Computed values

tetragonal In2Pt8P in P4/mmm; r2SCAN; density 17.28 g/cm³; energy above competing phases 0 meV/atom; cohesive energy 5.36 eV/atom; states at Fermi level 0.46 per eV per atom
tetragonal Ga2Pt2Ba in I4/mmm, spin-restricted; r2SCAN; density 10.20 g/cm³; cohesive energy 4.64 eV/atom; states at Fermi level 0.48 per eV per atom
rhombohedral TcKF6 in R-3; r2SCAN; density 3.57 g/cm³; energy above competing phases -48 meV/atom; cohesive energy 4.15 eV/atom
scheelite-type hafnium silicate in I4_1/a; PBE; density 7.52 g/cm³; energy above competing phases 83 meV/atom; cohesive energy 6.97 eV/atom [measured: density 7.76 g/cm³ (scheelite type)]
BaCa2Sb2 in P-3m1; r²SCAN+rVV10; density 3.98 g/cm³; energy above competing phases -42 meV/atom; cohesive energy 3.73 eV/atom
tetragonal Mn2LaNaSi2 in P4mm; r2SCAN; density 4.33 g/cm³; energy above competing phases 137 meV/atom; cohesive energy 3.86 eV/atom; states at Fermi level 0.12 per eV per atom
monoclinic Sn2K2Se5 in C2/c; r²SCAN+rVV10; density 4.42 g/cm³; energy above competing phases -7 meV/atom; cohesive energy 3.34 eV/atom
CsAsF6 in P42/mmc; PBE; density 1.73 g/cm³; energy above competing phases 53 meV/atom; cohesive energy 3.72 eV/atom
cubic AlNaCs2F6 in Fm-3m; r²SCAN+rVV10; density 4.60 g/cm³; energy above competing phases 12 meV/atom; cohesive energy 4.66 eV/atom
Fe3Br5F in P31m; r²SCAN+U+rVV10; density 4.43 g/cm³; energy above competing phases 48 meV/atom
cubic Pt4Cu3CaO12 in Im-3; r2SCAN; density 9.46 g/cm³
Rb3NiO2(O2)2 in C2/c; r²SCAN+U; density 3.35 g/cm³; energy above competing phases 39 meV/atom
hexagonal ThNiSe in P6_3/mmc; r2SCAN; density 10.53 g/cm³; energy above competing phases 186 meV/atom; cohesive energy 5.45 eV/atom; states at Fermi level 0.17 per eV per atom
orthorhombic IrSbP in P2_12_12; r2SCAN; density 10.22 g/cm³; energy above competing phases 63 meV/atom; cohesive energy 4.92 eV/atom
monoclinic potassium tetraiodozincate (K2ZnI4) in P2_1/m; r²SCAN+rVV10; density 3.87 g/cm³; energy above competing phases -10 meV/atom; cohesive energy 2.60 eV/atom
orthorhombic VCuNaS3 in Pnma; r2SCAN; density 3.32 g/cm³; energy above competing phases 43 meV/atom; cohesive energy 4.08 eV/atom